Formula & Space group & Case & Functional & Remark & Result \\
\hline
a-GaZnO (Ga:Zn = 5:1) & - & Ga atom (bonded to 6 O at 1.91 to 2.10 Å), quenched sample no. 3, free of defects & DFT-r2SCAN & such values missed their lab check; a learned potential made the glass & quadrupole coupling C_Q of ⁷¹Ga 16.7 MHz; field-gradient asymmetry η 0.32 \\
bixbyite Y$_2$O$_3$ & - & fluorine substitutional on oxygen next to a germanium substitutional on yttrium, charge 0, on the Y site with 6 O at 2.28 Å, atom: F with 3 Y at 2.25 to 2.42 Å and 2 O at 2.75 to 2.78 Å, part of the defect & HSE06 ΔSCF on r²SCAN geometries & such values missed their lab check, which had only other elements & core-level F 1s binding-energy shift (relative to F on O's site at charge +1) -1.08 eV \\
amorphous 3:2:1 indium-gallium-zinc oxide & - & O atom (of a hydroxyl; neighbours Ga at 1.90 Å (which has 4 O), In at 2.21 Å (6 O); H at 0.976 Å; 0.98 Å from the defect) at interstitial H (charge +1; as a hydroxyl; nearest metals Ga at 2.4 Å, Ga at 2.7 Å, In at 2.8 Å, Ga at 3.1 Å and Ga at 3.4 Å), 1 eV line broadening, absolute energy scale set by the measured peak of ZnO & LAK with a full core hole on r²SCAN geometries & such values missed their lab check; a learned potential made the glass & onset of the O K-edge absorption (where the cross-section reaches 0.25 Mb) 533.93 eV; centroid of the O K-edge absorption (over 528 to 548 eV) 539.27 eV; peak energy of the O K-edge absorption (1st of 2 peaks) 536.4 eV; peak energy of the O K-edge absorption (2nd of 2 peaks) 538.3 eV \\
(10$\bar{1}$0) hexagonal MoP surface & P$\bar{6}$m2 & WC-type structure, 16.8 Å slab, cut between atomic planes 1.87 Å apart, with P outermost on one side and Mo on the other, reconstructed in a cell of 6.36 × 6.47 Å, on the side cut with Mo outermost, for the outermost P atom & DFT-r2SCAN & r2SCAN probably overstates the clean faces' magnetism & Bader charge -0.61 e; shortest P-Mo distance 2.447 Å \\
a single Ni adatom on Ir(111) under 1.5% of biaxial tension & - & - & RPBE & not checked against measurements; functionals disagree on its spin & hopping diffusion barrier in the easiest direction 0.235 eV \\
gaseous AlH2(OH2) & - & name: aquadihydridoaluminium & G0W0@ωB97X-D3(BJ)//ωB97X-D3(BJ) & not checked against measurements & binding energy of occupied level 1 (counted from the highest, with levels of like energy grouped) 6.9 eV; binding energy of occupied level 2 (counted from the highest, with levels of like energy grouped) 10.4 eV; binding energy of occupied level 3 (counted from the highest, with levels of like energy grouped) 10.7 eV; binding energy of occupied level 4 (counted from the highest, with levels of like energy grouped) 12.3 eV; binding energy of occupied level 5 (counted from the highest, with levels of like energy grouped) 12.8 eV; binding energy of occupied level 6 (counted from the highest, with levels of like energy grouped) 15.6 eV \\
polar orthorhombic (Pca21) HfO2 with Sr on 3.12% of the cation sites and W on 3.12% of the cation sites & - & stress-free, one quasi-random Hf30SrWO64 cell, uniform polarization reversal with oxygen crossing the cation planes, through Pbcm & r²SCAN+rVV10 & this method missed its lab check; real films switch at far lower fields & intrinsic coercive field from the path's steepest slope (forward) 17.7 MV/cm; intrinsic coercive field from the path's steepest slope (backward) 19.5 MV/cm \\
aqueous cleavage of the Si-H bond of Si(OSiH3)2(SiH3)-H (a cluster model of silicon's native oxide) by F⁻ with NH4⁺ & - & associative mechanism, 3 additional explicit waters, preformed etchant complex at 1 mol/L & ωB97M-V/C-PCM//B3LYP-D4 & this method missed its lab check & Gibbs energy of the reactant complex relative to the separated reactants (25 °C) 30.2 kJ/mol; Gibbs energy of the first transition state relative to the separated reactants (Si-F forms, 25 °C) 39.8 kJ/mol; Gibbs energy of the intermediate relative to the separated reactants (adduct, 25 °C) 23.5 kJ/mol; Gibbs energy of the second transition state relative to the separated reactants (Si-N forms, Si-H breaks and H transfer, 25 °C) 65.6 kJ/mol; Gibbs energy of the product complex relative to the separated reactants (25 °C) -71.8 kJ/mol \\
Si2N2O & Cmc21 & Co on Si's site, charge -2, spin 3/2, about C1 symmetry, nucleus: N with 2 Si at 1.65 Å and 1 Co at 1.96 Å, 1.96 Å from the atom with the most spin, the lower in isotropic coupling's size of 2 such & PBEsol on HSE06 geometries & - & isotropic ¹⁴N hyperfine coupling a 5.49 MHz; axial ¹⁴N hyperfine coupling b (A∥ = a + 2b) 0.97 MHz; net spin on the atom (in its Voronoi cell) 0.094 electrons \\
free-standing fluorite (Fm-3m) CeO$_2$(111) slab with 5 cation layers & - & 3 HF adsorbed on each surface per 51 Å² cell & PBEsol on r²SCAN+rVV10 geometries & not checked against measurements & surface energy (mean of both faces, relative to the crystal and free HF at 0 K) -0.29 J/m²; energy relative to the bulk cubic (fluorite, Fm-3m) phase and free HF at 0 K -92.2 meV per cation; energy change from the bare film (per HF taken up, negative if favorable) -1.185 eV \\
Mg at the coincidence interface of Rh(111) with two sheets of graphene & - & one solute atom per 0.81 nm², matched at 13:16 surface cells, rotated by 13.9°, graphene strained by -1.6% and -1.6% & rev-vdW-DF2 & not checked against measurements; an idealized interface, with no sites tried inside the graphene & segregation energy from a substitutional site in bulk Rh (negative if bound) (most stable site) -0.65 eV \\
Si–Si bond of the Si cluster SiHF$_2$–SiH$_3$ oxidized by aqueous H$_2$O$_2$ in the presence of F⁻ & - & extra explicit H2O: 3, etchant: 1 M and preassociated, oxidation: multistep & ωB97M-V/SMD//B3LYP-D4 & this method missed its lab check & electronic energy of the reactant complex relative to the separated reactants -39.1 kJ/mol; electronic energy of the first intermediate relative to the separated reactants (adduct) -41.1 kJ/mol; electronic energy of the second transition state relative to the separated reactants (3 H transfers) -12.2 kJ/mol; electronic energy of the second intermediate relative to the separated reactants (adduct) -44.4 kJ/mol; electronic energy of the third transition state relative to the separated reactants (Si-O forms, Si-Si breaks, O-O breaks and 3 H transfers) -3.1 kJ/mol; electronic energy of the product complex relative to the separated reactants -631.6 kJ/mol \\